* interstitial C at the coincidence interface of tetragonal WSi2(110) with N-terminated TiN(111), one solute atom per 0.71 nm², matched at 4:9 surface cells, rotated by 0.2°, TiN strained by 1.2% and 0.4%: r²SCAN (remark: this method missed its lab check; an idealized interface, with no sites tried inside the TiN; the fracture surfaces are metastable) ΔW_sep per solute atom (Rice-Wang), solute on the WSi2 fracture surface, negative for embrittlement -0.66 eV, change in Griffith work of interfacial separation due to the solute, per unit area, solute on the WSi2 free surface after cleavage -0.15 J m-2
* 3C-silicon carbide in F-43m, No. 216, Cu_{Si} defect, 3C polytype, charge +1, spin 1, about C3v symmetry, nucleus: C with 4 Si at 1.89 Å, 4.73 Å from the atom with the most spin, mean of 3 alike: HSE06 ¹³C Fermi contact term a 3.71 MHz, dipolar ¹³C hyperfine coupling constant T (A∥ = a_iso + 2T) 1.62 MHz, spin density integrated over the atom's Voronoi cell 0.027 electrons, l = 0 projected spin population in the atom's PAW sphere 0.002 electrons, Np↑ − Np↓ in the atom's PAW sphere 0.016 electrons
* α-cristobalite SiO2(101) with 4.9 single silanols per nm², band of the antisymmetric C-H stretch of CH3 bonded to C (the lower in wavenumber of 2 such; one mode per cell) at the reacting site after the step O-MoCl4* + BEt3 → O-MoEtCl3* + BEt2Cl (earlier: MoCl5 binds at O-H and loses Cl as HCl), 1.6 nm² cell: r²SCAN+rVV10 (remark: such values missed their lab check in r2SCAN+rVV10; the product may have lower forms) harmonic frequency 3049 cm-1, anharmonicity-corrected wavenumber (Morse model) 2923 cm-1, harmonic frequency ω of the deuterated analog (D for H) 2253 cm-1
* monoclinic HfO2 in P21/c, Ca on Hf's site next to N on O's site, charge +2, spin 1/2, on the O site with 3 Hf at a mean 2.08 Å, about C1 symmetry, nucleus: Ca with 6 O at 2.11 to 2.32 Å and 1 N at 2.49 Å, part of the defect, 2.49 Å from the atom with the most spin: PBEsol on HSE06 geometries (remark: the isotropic part lacks core polarization) isotropic hyperfine coupling constant a_iso of ⁴³Ca -2.36 MHz, anisotropic ⁴³Ca hyperfine constant b (A∥ = a + 2b) -0.41 MHz
* V_O filled by one H in amorphous In-Si-O, In:Si = 14:1, charge: -1, H–In bonds: 1.74 Å and 2.36 Å, nearest O to H: 2.25 Å: r²SCAN (remark: a learned potential made the glass; this method's wavenumbers just missed their lab check) frequency of the highest harmonic H mode 1776 cm-1, net charge on H by Bader partitioning -0.41 e
* sapphire (aluminium oxide), Ru_{i} defect, charge -1, spin 1/2, about C1 symmetry, nucleus: O with 4 Al at 1.88 to 2.11 Å and 1 Ru at 2.52 Å, 2.52 Å from the atom with the most spin: DD-PBE0 on HSE06 geometries (remark: this charge is never the stable one) Fermi contact hyperfine coupling a_iso of ¹⁷O -31.5 MHz, axial component of the ¹⁷O hyperfine tensor, (A∥ − A_iso)/2 -3.77 MHz, ¹⁷O quadrupole coupling constant 2.44 MHz, spin density integrated over the atom's Voronoi cell 0.030 electrons
* shorted capacitor of wurtzite Al0.67Sc0.33N (0001) on Mo(110) and under Ru(0001), 8 cation planes thick, ordered alloy with zigzag chains of the rarer cation, bcc Mo and hcp Ru strained to fit the film, abrupt single-domain model: LDA on r²SCAN+rVV10 geometries (remark: not checked against measurements; such voltages were far off in lab checks, mostly with the wrong sign) Vbi at D = 0 (top electron barrier minus bottom) 0.33 V
* ZrSiO4 in I41/amd, P on Si's site next to P on Si's site, charge +1, spin 1/2, about Cs symmetry, nucleus: O with 1 Si at 1.61 Å and 2 Zr at 2.18 to 2.21 Å, 2.18 Å from the atom with the most spin: PBEsol on HSE06 geometries (remark: this charge is never the stable one) Fermi contact hyperfine coupling a_iso of ¹⁷O 5.45 MHz, axial component of the ¹⁷O hyperfine tensor, (A∥ − A_iso)/2 -0.89 MHz, spin density integrated over the atom's Voronoi cell 0.025 electrons
* amorphous oxide of In and Ga in the atomic ratio 2:1, Ga atom (bonded to 5 O; 3.85 Å from the defect) at an O vacancy holding one H (charge -1; as H on metal; the missing O was bonded to 2 In and 1 Ga; nearest metals Ga at 1.5 Å, In at 2.0 Å, In at 2.6 Å, In at 3.2 Å and Ga at 3.2 Å): HSE06 on r²SCAN geometries (remark: such values missed their lab check; a learned potential made the glass; it may ionize in a larger cell; metals trap two of the electrons, and in HSE06 such forms are almost never as stable as charge +1) ⁷¹Ga quadrupolar coupling constant C_Q 9.5 MHz
* zirconium disilicide (ZrSi2) in Cmcm, No. 63, migration of the gold interstitial, lattice parameters ordered b > a > c: r²SCAN (remark: not checked against measurements) activation energy for migration in the [100] direction 1.67 eV, migration barrier within the (010) plane 1.77 eV, upper bound on the migration barrier for three-dimensional diffusion 3.86 eV, highest saddle-point energy along the Au diffusion path relative to bulk Au 3.58 eV
* the first transition state in the aqueous cleavage of the Ti-O bond of Ti(OH)3-OTi(OH)3 (a cluster model of TiO2) by HF, 1 further explicit water, etchant at 1 mol/L, a path on which the metal first binds the new group; at this point: Ti-F forms and H transfer: ωB97M-V/SMD//B3LYP-D4 Wiberg bond order (WBO) of the titanium–oxygen bond to the leaving group 0.83, IAO partial charge of the central Ti 1.52 e, charge of the departing O atom in the intrinsic atomic orbital basis -0.71 e, Wiberg index of the developing Ti···F bond 0.07
* pristine (110) surface of rutile GeO2, ordered monolayer of the phosphonic acid C12H27O3P (R-PO(OH)2 → RPO3H* + H*, R = dodecyl, H* on a surface anion), 4.2 molecules/nm², 3 per cell: rev-vdW-DF2 (remark: not checked against measurements; sensitive to the slab's thickness; not every molecule is bonded to the surface; a proton has passed between the heads, so the equation gives their average form) energy change per molecule on reaction of the gas with the uncoated surface (negative if energy is released) -3.26 eV, areal reaction energy ΔE/A (uncoated surface and gas as reference, ΔE < 0 favorable) -13.7 eV/nm²
* ordered GeSe0.75S0.25 in P-1, No. 2, Ga_{Ge} defect, ordered alloy, 2i site coordinated by 1 S and 2 Se, mean distance 2.53 Å: DD-RSH-CAM (remark: this method missed its lab check) q_max (stable charge states) 1 e, minimum stable charge state -1 e
* amorphous InGaZnO4, O atom (bonded to 2 In, 1 Ga and 1 Zn; 3.88 Å from the defect) at an O vacancy with one H 2.2 Å away (charge -1; as H on metal; the missing O was bonded to 1 In, 1 Ga and 1 Zn; the metals nearest to the vacant site are In at 1.6 Å, Ga at 1.7 Å, Zn at 2.5 Å, Zn at 2.7 Å and Ga at 3.7 Å): r²SCAN (remark: such values missed their lab check; a learned potential made the glass; metals trap two of the electrons, and in HSE06 such forms are almost never as stable as charge +1) ¹⁷O quadrupolar coupling constant C_Q -3.41 MHz, electric field gradient asymmetry parameter 0.61
* amorphous oxide of Ga and Zn in the atomic ratio 5:1, Ga atom (neighbours O at 1.81, 1.87, 1.90 and 1.97 Å; H at 1.78 Å; nearest metal Ga at 2.66 Å; 1.78 Å from the defect) at an O vacancy holding one H (charge 0; as H on metal; the missing O was bonded to 3 Ga; nearest metals Ga at 1.6 Å, Ga at 1.7 Å, Ga at 2.3 Å, Ga at 3.3 Å and Ga at 3.4 Å): r²SCAN (remark: not checked against measurements; a learned potential made the glass; this method's Ga and In couplings were 30 to 70% too small in two measured radicals; the isotropic part lacks core polarization; this form is never the stable one in HSE06) a_iso for ⁶⁹Ga 274 MHz, ⁶⁹Ga hyperfine tensor principal component with the smallest absolute value 248 MHz, ⁶⁹Ga hyperfine principal value (intermediate in magnitude) 252 MHz, ⁶⁹Ga hyperfine coupling Azz (largest-magnitude principal value) 322 MHz
* amorphous In-Ga-Zn-O (In:Ga:Zn = 2:1:3), O atom (bonded to 3 In and 1 Zn; 3.48 Å from the defect) at interstitial H (charge +1; as a hydroxyl; nearest metals Zn at 2.4 Å, In at 2.5 Å, Zn at 2.7 Å, In at 2.7 Å and Ga at 3.0 Å): LAK on r²SCAN geometries (remark: such values missed their lab check; a learned potential made the glass; includes a lasting rearrangement of the glass) ¹⁷O quadrupolar coupling constant C_Q 3.20 MHz
* Ir(EtCp)(chd) adsorbed on Ir(211) precovered with 7.7 CO per nm², 1.82 nm² cell, chd: 1,3-cyclohexadiene: RPBE//rev-vdW-DF2 (remark: the same calculation in rev-vdW-DF2 missed its lab check on clean surfaces; an adsorbate's ring lies on the surface, and has nearly left its metal) surface binding energy of the adsorbate, Eb (negative if bound) 2.79 eV, weakening of adsorption relative to the clean surface (positive if weaker) 4.71 eV
* germanium-I, Fe_{i} defect, at the measured lattice, charge +1, spin 3/2, about C3v symmetry, nucleus: Fe with 10 Ge at 2.52 to 2.92 Å, part of the defect and with the most spin: r²SCAN on HSE06 geometries (remark: transition-metal guests' couplings missed their lab check; the orbital term is left out, and may be large) ⁵⁷Fe isotropic HFC constant -8.93 MHz, anisotropic ⁵⁷Fe hyperfine coupling constant b (A∥ = a + 2b) 1.57 MHz
* anatase (titania), Y_{Ti}–Al_{Ti}, charge 0, atom: Al with 6 O at 1.80 to 2.02 Å, part of the defect: r²SCAN ground-state q_Bader(Al) 2.52 e
* zinc-blende Si0.5Ge0.5 in F-43m, No. 216, Mn_{Si} defect, an ordered alloy, charge -1, spin 2, about Cs symmetry, nucleus: Si with 4 Ge at 2.37 to 2.41 Å, 3.95 Å from the atom with the most spin, mean of 2 alike: DD-PBE0 on HSE06 geometries (remark: may be spin-contaminated) spin density integrated over the atom's Voronoi cell 0.014 electrons
* wurtzite AlN in P63mc, Zr on Al's site next to Zr on Al's site, charge +1, spin 1/2, about Cs symmetry, nucleus: Al with 4 N at 1.85 to 1.90 Å, 3.25 Å from the atom with the most spin: DD-PBE0 on HSE06 geometries (remark: the isotropic part lacks core polarization) a_iso(²⁷Al) 10.4 MHz, ²⁷Al anisotropic hyperfine constant b (A∥ = a + 2b) 0.89 MHz
* 2×1-reconstructed clean Si(001) surface at +1.5% biaxial in-plane strain, neutral N atom on Si's site, A = 2.44 nm² per surface cell: rev-vdW-DF2//r²SCAN+rVV10 (remark: r2SCAN+rVV10 missed its lab check; includes a rearrangement of the surface) segregation energy to the first (top) atomic layer from the 9th (negative = energetically favored) -2.25 eV, segregation energy from the ninth to the third atomic layer (between the dimer rows), negative if favourable 0.22 eV, E_seg(9→3), site below a dimer row, negative = favourable -1.45 eV, segregation energy from the ninth to the fourth atomic layer (between the dimer rows), negative if favourable 0.05 eV, E(layer 4, under a dimer row) − E(layer 9) -1.56 eV, E_seg, 9th → 6th layer (negative if favorable) -0.11 eV
* CH3C(CH3)C(CH3)CH3 adsorbed on the Al/Ru-terminated RuAl(110) surface: optB88-vdW//rev-vdW-DF2 (remark: the same calculation in rev-vdW-DF2 missed its lab check on binding energies) ΔG_ads (harmonic approximation, 200 °C, 10 Pa) 0.27 eV, ΔG_ads (harmonic approximation, 300 °C, 10 Pa) 0.57 eV, ΔG_ads (harmonic approximation, 400 °C, 10 Pa) 0.87 eV
* amorphous In-Ga-Zn oxide (In:Ga:Zn = 10:1:1), O atom (bonded to 2 In and 1 Zn at 1.91 to 2.14 Å), defect-free, quenched sample 6: r²SCAN (remark: such values missed their lab check; a learned potential made the glass) ¹⁷O quadrupolar coupling constant C_Q -2.86 MHz, electric field gradient asymmetry parameter 0.63
* interstitial oxygen in amorphous indium gallium zinc oxide (In:Ga:Zn = 1:2:1): HSE06 (remark: a learned potential made the glass; not checked against measurements; it may sooner change its charge at some sites; a lower hop is often missed) standard deviation over sites of the lowest single-hop barrier (charge -2, the spare oxide ion moves on) 0.33 eV
* β-phase Si3N4(0001) with surface densities of 6.0 nm⁻² for fluorine and 6.0 nm⁻² for NH, ligand transfer F* + In(CH3)3 → CH3* + InF(CH3)2, which hands CH3 to a top Si atom (originally bonded to 3 N and 1 F), surface area of 1.50 nm² per cell: transition-state theory on r²SCAN+rVV10 (remark: this method missed its lab check on barriers; a higher saddle may lie on the way) log10 of the reaction rate per free site (s⁻¹) from the gas at 1 Torr and 150 °C -16.4, log10 of the reaction rate per free site (s⁻¹) from the gas at 1 Torr and 250 °C -13.5, log10 of the reaction rate per free site (s⁻¹) from the gas at 1 Torr and 350 °C -11.5, lg(k/s⁻¹) at 150 °C, reactant already adsorbed -10.1, lg(k/s⁻¹) at 250 °C, reactant already adsorbed -6.1, lg(k/s⁻¹) at 350 °C, reactant already adsorbed -3.4
* amorphous oxide of In and Ga in the atomic ratio 1:5, Ga atom (bonded to 4 O; 3.75 Å from the defect) at an O vacancy (charge 0; the missing O was bonded to 3 Ga; nearest metals Ga at 1.5 Å, Ga at 1.6 Å, Ga at 2.1 Å, Ga at 3.3 Å and Ga at 3.4 Å): r²SCAN (remark: not checked against measurements; a learned potential made the glass; with the core hole its sign may differ) Ga 1s binding energy shift without final-state effects, relative to the Ga average in the defect-free film 0.90 eV, initial-state chemical shift of the Ga 1s XPS binding energy from the same atom's defect-free value 0.35 eV
* additional O atom in a-Ti35Si22N43, cell-averaged, most favourable site 50 % filled, coexisting with ideal triplet O2 gas: r²SCAN (remark: not checked against measurements; a most stable site has a host atom moved to another place, and a lower one may have been missed; a site's energy may be too low, if the glass itself settled; a cell of the glass isn't fully settled; a learned potential made the glass) log₁₀(P_gas/1 bar) at T = 25 °C -143.2, log₁₀(P_gas/1 bar) at T = 100 °C -112.5, log₁₀(P_gas/1 bar) at T = 400 °C -58.2
* F at the (10-13)[1-210] symmetric tilt grain boundary in hcp Ru, one solute atom per 0.67 nm²: r²SCAN (remark: this method missed its lab check) solute segregation energy to the lowest-energy site from a substitutional site in bulk Ru (negative if bound) -1.56 eV
* C in Fd-3m, Pd on C's site, charge +1, spin 1/2, about C3v symmetry, nucleus: C with 4 C at 1.52 to 1.55 Å, 5.44 Å from the atom with the most spin, mean of 3 alike: r²SCAN on HSE06 geometries (remark: in a test radical the isotropic part was over 25% off the all-electron value) ¹³C Fermi contact term a 8.27 MHz, dipolar ¹³C hyperfine coupling constant T (A∥ = a_iso + 2T) 1.06 MHz
* O diffusion along the Σ7 (321)[-111] symmetric tilt grain boundary in bcc Mo: r²SCAN (remark: this method missed its lab check) interstitial O migration energy along [-111] 0.46 eV, interstitial O migration energy along [1-45] 2.52 eV
* amorphous oxide of In and Ga in the atomic ratio 3:1, O atom (neighbours Ga at 1.91 Å (which has 5 O), In at 2.07 Å (5 O), In at 2.17 Å (5 O); 2.17 Å from the defect) at an O vacancy (charge 0; the missing O was bonded to 3 In and 1 Ga; nearest metals In at 1.8 Å, In at 2.0 Å, Ga at 2.1 Å, In at 2.7 Å and Ga at 3.7 Å): HSE06 ΔSCF on r²SCAN geometries (remark: not checked against measurements; a learned potential made the glass; it may ionize in a larger cell) O 1s core-level binding energy shift relative to the O average in the defect-free film 0.15 eV